DFT results

r²SCAN gives a substitutional In impurity at the Fe site in FeRh₂S₄ (I4₁/amd) (1 of 4 replaced) a DOS within ~0.4 eV of EF of 0.304 states/eV per atom, a spin polarisation of the electronic states near the Fermi level of -87.43 %, a total magnetic moment per cell of 11 μB and a highest spin moment of any atom of 3.280 μB.
HSE03 gives Y₂NiSi₂ (010) (C2/m) (8.3 Å thick film) (remark: doubtful: it includes the strain energy of another functional's geometry) a surface formation energy of 1.72 J/m².